Within optB88-vdW//rev-vdW-DF2, the reaction Al(hfac)(CH3)* → Al(CH3)* + hfac* on Ru(0001) (hfac: hexafluoroacetylacetonate) (remark: this method puts whole depositions too far uphill) is found to have a reaction energy (each species adsorbed separately) of 1.12 eV.
Within ωB97M-V/SMD//B3LYP-D4, the intermediate in the aqueous cleavage of the Si-O bond of Si(OH)3-OH by NH2O⁻ (3 further explicit waters, etchant at 1 mol/L, associative path; at this point: adduct) is found to have a Si-O Wiberg bond order (bond to the leaving group) of 0.59, an intrinsic atomic orbital charge on the central Si of 1.85 e and an intrinsic atomic orbital charge on the leaving O of -0.97 e.
A Cl atom (in Cl3OW; bonded to W, and to Ni of the surface; one of 2 alike) of reacted WOCl4 (split into Cl3OW (on Ni and Si) and Cl (on Si)) on bare NiSi(010), in the setting Pnma, whose b is the shortest axis (coverage 0.89 per nm²) was studied in r2SCAN+rVV10 (remark: the thin slab distorts; the surface is metastable, as it has a lower form; other products may be lower), where its bond length Cl-W equals 2.42 Å, its bond length Cl-Ni (to the surface) equals 2.32 Å and its height above the adsorbate-free surface's top heavy atom equals 2.3 Å.
Within r2SCAN, substitutional Mo on the Ru site at the [001](110) unstable stacking fault in cubic RuAl (ruthenium aluminide) [Pm-3m] (remark: not checked against measurements; this method probably overstates the magnetism; the straight path's top, though a path that relaxes sideways is lower) is found to have a segregation energy (on the site nearest the fault plane, negative if bound) of -0.214 eV.
the gas-phase dissociative ionization e⁻ + Co(allyl)(CO) → Co(CO)⁺ + allyl + 2 e⁻ was studied in B2GP-PLYP-D3(BJ)//ωB97X-D3(BJ) (remark: not checked against measurements), where its thermochemical threshold energy at 0 K equals 9.57 eV.
A Zn atom (bonded to 3 O; to 5 O without the defect; 1.78 Å from the defect) at an O vacancy (charge 0; the missing O was bonded to 1 Ga and 2 Zn; nearest metals Zn at 1.6 Å, Ga at 1.7 Å, Zn at 1.8 Å, Zn at 2.7 Å and Zn at 3.3 Å) in a-InGaZnO4 was studied in HSE06 on r2SCAN geometries (remark: such values missed their lab check; a learned potential made the glass), where its quadrupole coupling C_Q of ⁶⁷Zn equals -22.7 MHz.
C on Si's site next to P on Si's site in alpha-quartz SiO2 [P3221] (charge 0, spin 1/2, about C1 symmetry, nucleus: O with 1 C at 1.35 Å and 1 Si at 1.61 Å, 1.35 Å from the atom with the most spin) was studied in PBEsol on HSE06 geometries (remark: this charge is never the stable one), where its isotropic ¹⁷O hyperfine coupling a equals -50.8 MHz, its axial ¹⁷O hyperfine coupling b (A∥ = a + 2b) equals -14.7 MHz, its quadrupole coupling eQVzz/h of ¹⁷O equals -9.62 MHz and its net spin on the atom (in its Voronoi cell) equals 0.093 electrons.
Within transition-state theory on r2SCAN+rVV10, the reaction OH* + H2 → H* + H2O on Cu2O(100) slab with 5.6 bridge-bonded OH per nm² (native Cu oxide model) (cell footprint 1.43 nm², gas pressure set to 10 Pa) (remark: this method missed its lab check on barriers) is found to have a log10 of the net rate per site in s⁻¹, ignoring competing reactions (150 °C) of -8.4, a log10 of the net rate per site in s⁻¹, ignoring competing reactions (250 °C) of -6.2, a log10 of the net rate per site in s⁻¹, ignoring competing reactions (350 °C) of -4.7 and a log10 of the net rate per site in s⁻¹, ignoring competing reactions (450 °C) of -3.6.
Within r2SCAN, an O atom (neighbours Ga at 1.86 Å (which has 3 O), Zn at 1.98 Å (4 O), Zn at 2.08 Å (4 O), Zn at 2.17 Å (4 O); 3.55 Å from the defect) at an O vacancy holding one H (charge 0; as H on metal; the missing O was bonded to 4 Zn; nearest metals Zn at 1.7 Å, Zn at 2.0 Å, Zn at 2.3 Å, Zn at 2.7 Å and Zn at 3.2 Å) in amorphous Ga-Zn-O with Ga:Zn = 1:2 (remark: not checked against measurements; a learned potential made the glass; it may ionize in a larger cell; this form is never the stable one in HSE06) is found to have an isotropic ¹⁷O hyperfine coupling of -53.8 MHz, a principal ¹⁷O hyperfine value (smallest in size) of -41.6 MHz, a principal ¹⁷O hyperfine value (middle in size) of -41.7 MHz and a principal ¹⁷O hyperfine value (largest in size) of -78.0 MHz.
A Si atom (bonded to H and N, and to 2 Ni of the surface) of intact adsorbed SiH3(NMe2) on bare NiAl(110) (coverage 1.08 per nm²) was studied in PBEsol ΔSCF on r2SCAN+rVV10 geometries (remark: its lab check passed, but had no case like this), where its core-level Si 2p3/2 binding energy (from the Fermi level, calibrated to one measured line) equals 100.69 eV.
Within ωB97M-V//ωB97X-D3(BJ), the gas-phase reaction Al(CH3)3 + B(OH)(OSiH3)2 → Al(OB(OSiH3)2)(CH3)2 + CH4 (second reactant: a molecular model of boron's hydroxyl; surface modeled: silica) is found to have a Eckart tunneling factor at the highest transition state (100 °C) of 1, a Eckart tunneling factor at the highest transition state (200 °C) of 1, a Eckart tunneling factor at the highest transition state (300 °C) of 1 and a Eckart tunneling factor at the highest transition state (400 °C) of 1.
Cl_O in amorphous In-Ga-Zn-O (In:Ga:Zn = 1:1:2) (site: O, original neighbors: Zn 1.93 Å, Zn 2.01 Å, In 2.08 Å, Zn 2.11 Å) was studied in DD-PBE0 (remark: a learned potential made the glass; not checked against measurements; one site in one model), where its reaction energy of filling the O vacancy (negative if favourable) (from ½Cl2, charge 0 when empty and +1 when filled, Fermi level at the conduction band minimum) equals -0.99 eV and its reaction energy of filling the O vacancy (negative if favourable) (from ½Cl2, charge +2 when empty and +1 when filled, Fermi level at the conduction band minimum) equals -2.70 eV.